First-principles data

[RPBE-D3//r²SCAN+rVV10] CHF3 on α-cristobalite SiO2(101) with 2.4 trimethylsiloxy and 2.4 OH groups per nm², associative (non-dissociative) adsorption at 0.61 nm⁻² (remark: not checked against measurements; one of several forms of this termination): adsorption energy, negative when adsorption is favourable = -0.22 eV
[ωB97M-V//r²SCAN+rVV10] CH4 adsorbed on Si(100)-(2×1), with one F on each dimer atom, coverage 0.85 per nm², intact (remark: not checked against measurements): adsorption energy, negative when adsorption is favourable = -0.13 eV
[optB88-vdW//rev-vdW-DF2] O-precovered Ru(0001) (5.9 O per nm²) with adsorbed CO, simulation cell of 1.02 nm² in the surface plane (remark: the same calculation in rev-vdW-DF2 missed its lab check on clean surfaces): surface binding energy of the adsorbate, Eb (negative if bound) = -1.86 eV, coverage-induced change in adsorption energy from the clean surface (positive if weaker) = 0.13 eV
[RPA+rSE@PBEsol//r²SCAN+rVV10] InMe3 adsorbed on amorphous Al2O3 with 7.2 OH per nm², associative (non-dissociative) adsorption at 0.90 nm⁻² (remark: not checked against measurements; one small patch, and a learned potential made the glass; the surface is metastable, as it has a lower form; at best metastable, as a reacted form is lower in r2SCAN+rVV10; a bond of the surface opens): adsorption energy, negative when adsorption is favourable = -1.25 eV
[r²SCAN+rVV10] SiF2(ads) on bare monoclinic-phase HfO2(-111), associative (non-dissociative) adsorption at 0.76 nm⁻² (remark: not checked against measurements; a bond of the surface opens): adsorption energy, negative when adsorption is favourable = -0.44 eV
[rev-vdW-DF2] N2H4 adsorbed on Mo(110) precovered with 6.2 Br per nm², 1.12 nm² cell (remark: this method missed its lab check on clean surfaces): surface binding energy of the adsorbate, Eb (negative if bound) = -1.50 eV, coverage-induced change in adsorption energy from the clean surface (positive if weaker) = 0.23 eV
[ωB97M-V//r²SCAN+rVV10] InMe3 adsorbed on Ge(100)-(2×1), with one H on each dimer atom, associative (non-dissociative) adsorption at 0.78 nm⁻² (remark: not checked against measurements; at best metastable, as a reacted form is lower in r2SCAN+rVV10): adsorption energy, negative when adsorption is favourable = -0.60 eV
[rev-vdW-DF2//r²SCAN+rVV10] NF3 on fluorinated m-ZrO2(-111), surface F density 18.0 × 10¹⁴ cm⁻², associative (non-dissociative) adsorption at 0.75 nm⁻² (remark: not checked against measurements; the surface is metastable, as it has a lower form): adsorption energy, negative when adsorption is favourable = -0.19 eV
[r²SCAN+rVV10] GaMe3 adsorbed on 4H-SiC(0001), with one H on each top Si atom, associative (non-dissociative) adsorption at 1.02 nm⁻² (remark: not checked against measurements): adsorption energy, negative when adsorption is favourable = -0.35 eV